Calculated properties

formula & symmetry & system & method & theoretical energy gap between occupied and unoccupied states [eV] \\
\hline
CaSn₂S₅ (calcium tin sulfide) & No. 59 & Snᵢ (q = 0) defect, 32-atom simulation cell & rVV10 & 0.000 \\